Simulation summary

formula, space group, system, method, remark, result
cubic La2O3, Ia-3, "Pd atom occupying a La lattice site, site 8a, first coordination shell 6 × O, average site–O distance 2.45 Å", HSE06 hybrid DFT, less sure for a partly filled d or f shell; r2SCAN misplaces the host's 4f levels; the host's gap may be too narrow, double acceptor level (2−/−) above Ev 2.64 eV; double acceptor level (2−/−) below Ec 2.30 eV; triple acceptor level (3−/2−) above Ev 3.08 eV; triple acceptor level (3−/2−) below Ec 1.87 eV
bromellite (BeO), -, Re atom occupying a Be lattice site, G0W0 from r2SCAN + r2SCAN relaxation energies, "spin-orbit coupling matters here, and is left out; less sure for a partly filled d or f shell; the host's gap may be too narrow; not converged with the cell's size; not checked against measurements", donor level (0/+) above Ev 6.09 eV
RhCl(CO)2* dissociation to Rh(CO)2* + Cl* at the (100) surface of rhodium, -, -, optB88-vdW//rev-vdW-DF2, the same calculation in rev-vdW-DF2 missed its lab check; it probably has a faster way to split, barrier height from the adsorbed reactant to the transition state 0.10 eV; transition-state energy referenced to the vapour-phase reactant -3.88 eV
α-Ga2O3 (R-3c) with Zr on 3.12% of the Ga sites (1.3×10²¹ cm⁻³), -, "periodic array of neutral dopants, at the undoped r2SCAN lattice, no spin-orbit coupling", r2SCAN meta-GGA, not checked against measurements, "VBM shift upon doping, with host-core alignment -0.064 eV; Bloch character retained by the valence band edge 96 %; Zr character of the VBM 0.1 %; change in CBM energy due to doping, with the host atom cores as reference 0.063 eV; fraction of spectral weight preserved at the conduction band edge 96 %; Zr character of the CBM 0.4 %"
"gallium zinc oxide (amorphous, 1 Ga per 5 Zn)", -, "Zn atom (bonded to 3 O and 1 H; to 3 O without the defect; 1.80 Å from the defect) at an O vacancy holding one H (charge -1; as H on metal; the missing O was bonded to 4 Zn; nearest metals Zn at 1.6 Å, Zn at 1.8 Å, Zn at 1.8 Å, Zn at 2.5 Å and Zn at 3.4 Å)", r2SCAN meta-GGA, "not checked against measurements; a learned potential made the glass; metals trap two of the electrons, and in HSE06 such forms are almost never as stable as charge +1; without the cell's charged background, about 0.2 eV higher per unit of positive charge; with the core hole its sign may differ", Zn 1s XPS binding energy shift (initial-state approximation) referenced to the mean of all Zn sites in the defect-free film 0.27 eV; initial-state Zn 1s core-level binding energy shift relative to the same atom in the defect-free structure -0.29 eV
gaseous Sn(acac)2, -, name: bis(acetylacetonato)tin, G0W0@ωB97X-D3(BJ)//ωB97X-D3(BJ), not checked against measurements, "EB of occupied level 26 (numbered from the HOMO, degenerate levels grouped) 31.7 eV"
overall deposition reaction MoCl5(g) + 9/2 SiH4(g) → MoSi2(s) + 5/2 SiCl2(g) + 9 H2(g), -, -, r2SCAN+rVV10//rev-vdW-DF2, "this method missed its lab check, putting depositions too far uphill", ΔEel for the reaction -0.85 eV; reaction Gibbs energy at 200 °C with all gaseous species at partial pressures of 1 bar -4.54 eV; reaction Gibbs energy at 300 °C with all gaseous species at partial pressures of 1 bar -5.23 eV; reaction Gibbs energy at 400 °C with all gaseous species at partial pressures of 1 bar -5.94 eV
gaseous TaCl4I, -, name: tetrachloroiodotantalum, binary-encounter-Bethe (BEB) theory on G0W0 levels//ωB97X-D3(BJ), not checked against measurements, maximum total electron ionization cross section σ_max 23.2 Å²; electron energy E_max at peak ionization cross section 65 eV